{"formula": "pair of bare Cu(111) and, as its reference, amorphous SiO2 with 4.1 OH/nm²", "case": "initial uptake of HfCl4 after the inhibitor hexafluoroacetylacetone (enol) (100 Pa; a layer with a one-molecule gap in each cell wherever it stays), precursor at 10 Pa", "xc": "transition-state theory on optB88-vdW//r²SCAN+rVV10 (no better than guessing on published processes)", "remark": "r2SCAN+rVV10 missed its lab check on sticking probabilities; first steps on ideal surfaces, not a film's selectivity; one patch of a glass that a learned potential made; the limits are for a further step that takes 1 s or no time; the slab has a lower form; this approach missed its lab check on selectivity; uptake on Cu(111) is rough", "lower limit of log_10[R_uptake(Cu(111))/R_uptake(SiO2)] at 150 °C": -8.9, "lower limit of log_10[R_uptake(Cu(111))/R_uptake(SiO2)] at 250 °C": -9.6, "lower limit of log_10[R_uptake(Cu(111))/R_uptake(SiO2)] at 350 °C": -10.5, "upper limit of log10 of the uptake rate on Cu(111) over that on SiO2 at 150 °C": 0.0, "upper limit of log10 of the uptake rate on Cu(111) over that on SiO2 at 250 °C": 0.0, "upper limit of log10 of the uptake rate on Cu(111) over that on SiO2 at 350 °C": 0.0}